Simulation summary

ZnGeAsP (I212121); HSE06; theoretical band gap E_g: 1.63 eV
Sr2HfSnO6 (P21/m); DD-r²SCANH with spin-orbit coupling; theoretical band gap E_g: 6.58 eV
LuAgPo2 (P3m1); HSE06; theoretical band gap E_g: 1.06 eV
rhombohedral KNbO3 (R3m); HSE06; theoretical band gap E_g: 3.68 eV